Computed values

1. In2AsSb strained by +0% and capped with AlIn3As2Sb2, anion layer first: VASP (PBE) (remark: positive if it keeps its carrier in the second material) conduction-band offset ΔE_c 0.145 eV
2. MgCdTe2 on In2AsSb at +0% strain, cation first: VASP (PBE) (remark: positive if it keeps its carrier in the second material) conduction-band offset ΔE_c 0.962 eV